Computed values

- RhCu7 (Fm-3m), +2% biaxial strain in the (001) plane: DFT-PBEsol density of states within about 0.2 eV of the Fermi level 0.445 states/eV per atom, energy relative to the unstrained cell 3.425 meV/atom, mean in-plane stress, positive in tension 2.370 GPa
- Ni3In (Pm-3m, no. 221), +1.8% shear strain between [110] and [001]: DFT-HSE06 density of states within about 0.2 eV of the Fermi level 0.321 states/eV per atom, spin polarisation near the Fermi level -3.86 %, largest spin moment on one atom 0.574 μB, energy relative to the unstrained cell 1.341 meV/atom, shear stress 1.817 GPa
- Rh5Cu2 (Immm), +1.2% uniaxial strain along [001]: HSE12s density of states within about 0.2 eV of the Fermi level 0.719 states/eV per atom, energy relative to the unstrained cell 1.403 meV/atom, uniaxial stress, positive in tension 2.842 GPa
- Mg4Pt3Al (P4/mmm, no. 123): DFT (LDA) density of states within about 0.2 eV of the Fermi level 0.317 states/eV per atom